Computed values

Si dangling bond with two N and one O back bonds near the Si(001)/Si₂N₂O interface (3.4 Å into the amorphous Si2N2O from interface 2, total charge 0, reaction: Si-H → bare Si + H on a nearby anion) was studied in HSE06 (remark: one path at one site in one model; not checked against measurements), where its reaction energy (final less initial state) equals 2.58 eV.
the gas-phase reaction Bi(NHMe)3 → BiH(NHMe)2 + HN=CH2 was studied in CCSD(T)//PBE0-D3(BJ) (remark: not checked against measurements), where its activation enthalpy at 298 K (one step) equals 185.3 kJ/mol.
A surface Hf atom (bonded to 6 O, and to F of the adsorbate; 1.9 Å below the adsorbate-free surface's top heavy atom) beside intact adsorbed hexafluoroacetylacetone (enol) on OH-terminated m-HfO₂(1̄11) (terminal OH: 2.3 nm⁻², bridging OH: 2.3 nm⁻²) (at a coverage of 0.76/nm²) was studied in HSE06 ΔSCF on r²SCAN+rVV10 geometries (remark: its lab check passed, but had no case like this; at best metastable, as a reacted form is lower; a bond of the surface opens; less sure for a transition metal in a compound), where its core-level Hf 4f7/2 binding-energy shift (relative to the substrate's own line) equals 0.24 eV.
Within r²SCAN with HSE06 band edges, the point defect Re_Al in wurtzite AlN (#186) (remark: spin-orbit coupling matters here, and is left out; less sure for a partly filled d or f shell; the host's gap may be too narrow) is found to have a transition level above valence band (-1/-2) of 4.98 eV and a transition level below conduction band (-1/-2) of 0.62 eV.
an isolated neutral Ru–Pd atom pair (head-on impact, CM-frame energies, lowest electronic state obtained) was studied in scalar-relativistic ωB97M-V (remark: not checked against measurements), where its distance of closest approach (at 1000 eV) equals 0.693 Å and its distance of closest approach (at 3000 eV) equals 0.4945 Å.
A Ga atom (neighbours O at 1.84, 1.85, 1.88 and 1.89 Å; nearest metal Ga at 3.14 Å; 4.55 Å from the defect) at an O vacancy (charge +1; the missing O was bonded to 1 In and 1 Ga; nearest metals Ga at 1.9 Å, In at 1.9 Å, Ga at 2.7 Å, Zn at 3.0 Å and Ga at 3.6 Å) in amorphous In-Ga-Zn-O (In:Ga:Zn = 1:4:1) was studied in HSE06 on r²SCAN geometries (remark: a learned potential made the glass; this form is never the stable one in HSE06), where its net s spin on the atom (in its PAW sphere) equals 0.002 electrons, its net p spin on the atom (in its PAW sphere) equals 0.002 electrons and its net d spin on the atom (in its PAW sphere) equals 0.001 electrons.
An O atom (bonded to 3 Ga at 1.83 to 2.02 Å) in amorphous indium gallium oxide with an atomic In:Ga ratio of 1:5 (pristine structure from quench run 2) was studied in r²SCAN with semicore states (remark: such values missed their lab check; a learned potential made the glass), where its quadrupole coupling C_Q of ¹⁷O equals 5.30 MHz.
Within ωB97M-V//ωB97X-D3(BJ), the gas-phase dissociative electron attachment e⁻ + c-C4H6F2 → C4H6F⁻ (SMILES F[C]1CCC1) + F (parent molecule: 1,1-difluorocyclobutane) (remark: not checked against measurements) is found to have a thermochemical threshold energy at 0 K of 4.91 eV.